Calculations on CrV3Se6 in P-1 with r²SCAN yield an elastic constant (C24) of -2.8 GPa, an elastic constant (C25) of -3.3 GPa, an elastic constant (C26) of -0.6 GPa, an elastic constant (C34) of -5.3 GPa, an elastic constant (C35) of -0.5 GPa and an elastic constant (C36) of 0.2 GPa. Calculations on YMnS3 in Pnma with r²SCAN yield a states at the Fermi level of 0.11 per eV per atom. Calculations on Ga3Au4CuY2 in P-4m2, no. 115 with r²SCAN yield a resistivity times mean free path along worst axis of 25.4 ×10⁻¹⁶ Ω m². Calculations on LiGaSiO4 in Pna21 with r²SCAN yield a formation energy of -2.6 eV/atom. With r2SCAN+rVV10, we obtain for NbCs2IBr5 in I4mm, no. 107 an energy above hull of 5 meV/atom, a cohesive energy of 3.43 eV/atom, a density of 4.58 g/cm³ and a formation energy with spin-orbit coupling of -1.513 eV/atom. Calculations on Pt8As in I4/mmm, no. 139 with r²SCAN yield a colour CIELAB (L*) of 88, a colour CIELAB (a*) of 0.00, a colour CIELAB (b*) of 2 and a colour CIELAB (C*) of 2. With r²SCAN, we obtain for Zr4SbN2S in P-6m2, no. 187 a shear modulus of 93.4 GPa, a Young's modulus of 235 GPa, a Poisson ratio of 0.26, a density of 7.00 g/cm³, a hydrostatic bulk modulus of 163 GPa and a universal anisotropy index of 0.20. Calculations on C15H11BrF3NO2S in P21 with r2SCAN+SOC yield a valence spin splitting of 3 meV and a conduction spin splitting of 0.00 meV. With r2SCAN+rVV10, we obtain for GeS in R3m, no. 160 an energy above hull of 97 meV/atom, a cohesive energy of 3.77 eV/atom and a density of 4.23 g/cm³. When GeS (Pnma) is measured, the cohesive energy is 715 kJ/mol (heats of formation). When GeS (amorphous) is measured, the density is 3.31 g/cm³ (freshly precipitated powder). With r2SCAN+rVV10 shifted to the HSE06 gap, we obtain for K5AgP2 in P63/mmc a calculated onset above band gap of 0.69 eV, an onset of direct absorption at 10 per μm of 2.34 eV, a direct absorption at 589 nm of 5.6 per μm and an efficiency of an ideal solar cell 0.5 μm thick by direct absorption of 18.3 %. With r²SCAN, we obtain for ZnK3F6 in P2_1/c, no. 14 a formation energy of -2.6 eV/atom. With r²SCAN, we obtain for FeCo2NiN in P4/mmm an interband ε2 (3 eV) of 13 and an interband ε2 (5 eV) of 9.3.